formula & space group & method & result \\
\hline
monoclinic RbK2MoS4 & C2, no. 5 & r2SCAN+rVV10 & magnetization 0.050 T; spin polarization P at the Fermi energy 100 % \\
NpOS & P4/nmm & r²SCAN & magnetization 0.71 T; spin polarization P at the Fermi energy 100 % \\
Y4PdS2 & Cmcm & r²SCAN & magnetization 0.030 T; spin polarization P at the Fermi energy -9 % \\
monoclinic Tl2Cu3CrF12 & C2/m, no. 12 & r2SCAN+U & magnetization 0.044 T; spin polarization P at the Fermi energy 100 % \\
trigonal RbKUCl6 & P-31c, no. 163 & r2SCAN+U & magnetization 0.070 T \\
rhombohedral La2Mn2Fe15 & R-3m, no. 166 & r²SCAN & magnetization 1.89 T; spin polarization P at the Fermi energy -58 % \\
cubic Ta4Co2C & Fd-3m, no. 227 & r²SCAN & magnetization 0.39 T; spin polarization P at the Fermi energy -16 % \\
triclinic Co2FeV3(PO4)6 & P1, no. 1 & r2SCAN+U & magnetization 0.14 T \\
manganostibite (Mn7SbO8(AsO4)) & - & r2SCAN+U & magnetization 0.23 T \\
orthorhombic CsEu(BH4)3 & P21212, no. 18 & r²SCAN & magnetization 0.43 T \\
tetragonal LiGdCl4 & I41/a, no. 88 & r²SCAN & magnetization 0.59 T \\
CrMnCo2 & P4/mmm & r²SCAN & magnetization 0.68 T; spin polarization P at the Fermi energy -89 % \\
Ni3Pt4Al2 & C2/m & r²SCAN & magnetization 0.19 T; spin polarization P at the Fermi energy -44 % \\
orthorhombic TiFeGe & Pnma, no. 62 & r²SCAN & magnetization 0.55 T; spin polarization P at the Fermi energy -43 % \\
tetragonal CrRh5Zn2 & I4/mmm, no. 139 & r²SCAN & magnetization 0.19 T; spin polarization P at the Fermi energy 26 % \\
tetragonal VFeNi14 & P4/mmm, no. 123 & r²SCAN & magnetization 0.74 T; spin polarization P at the Fermi energy -69 % \\
monoclinic Cs2HgNbCl6 & C2/m, no. 12 & r2SCAN+rVV10 & magnetization 0.031 T \\
tetragonal Fe4Ni15Rh & P4/mmm, no. 123 & r²SCAN & magnetization 1.30 T; spin polarization P at the Fermi energy -61 % \\
rhombohedral Ta3MnFe8 & R3m, no. 160 & r²SCAN & magnetization 1.45 T; spin polarization P at the Fermi energy 12 % \\
trigonal Ba3YRh2O9 & P-3m1, no. 164 & r²SCAN & magnetization 0.17 T; spin polarization P at the Fermi energy -100 % \\
Na3UV2S6 & C2/m & r²SCAN & magnetization 0.34 T \\
orthorhombic LiCe2HO3 & Immm, no. 71 & r²SCAN & magnetization 0.28 T \\
orthorhombic KEuPSe4 & Pnma, no. 62 & r2SCAN+rVV10 & magnetization 0.41 T \\
orthorhombic Mn2TaO5 & Cmcm, no. 63 & r2SCAN+U & magnetization 1.03 T; spin polarization P at the Fermi energy 100 % \\
orthorhombic Fe14CoZn & Cmmm, no. 65 & r²SCAN & magnetization 2.38 T; spin polarization P at the Fermi energy -49 % \\
cubic Ba2NiNbO6 & Fm-3m, no. 225 & r2SCAN+U & magnetization 0.089 T; spin polarization P at the Fermi energy 100 % \\
rhombohedral Na3CuTi3S8 & R-3m, no. 166 & r²SCAN & magnetization 0.00 T; spin polarization P at the Fermi energy -90 % \\
trigonal RbTlPuF6 & P-31c, no. 163 & r²SCAN & magnetization 0.25 T \\
cubic Co2VGe & Fm-3m, no. 225 & r²SCAN & magnetization 0.75 T; spin polarization P at the Fermi energy 100 % \\
orthorhombic Ba2Pu2O7 & Imma, no. 74 & r2SCAN+U & magnetization 0.37 T \\
triclinic V3O2F6 & P-1, no. 2 & r2SCAN+U & magnetization 0.46 T \\
cubic ZrNi4Pt & F-43m, no. 216 & r²SCAN & magnetization 0.20 T; spin polarization P at the Fermi energy -48 % \\